First-principles data

Formula  Space group  Theory  Remark  Result
lead selenide (PbSe)  R3m  PET-MAD-S 1.6 (machine-learned potential)  without LO-TO splitting  highest phonon wavenumber at q = 0 (without LO–TO splitting) 169 cm^-1
Sn2Ca  P21/m  SevenNet-l3i5 (machine-learned potential)  -  average volume per atom 28.5 Å^3/atom